Calculated properties

When Ba₂LaRuS₃O₃ (Fmm2) is calculated with r2SCAN+D3(BJ)-ATM (remark: doubtful: it includes the strain energy of another functional's geometry), the enthalpy of mixing ΔH_mix from the Fm3̄m end members Ba₂LaRuO₆ and Ba₂LaRuS₆ is 66.59 meV/atom.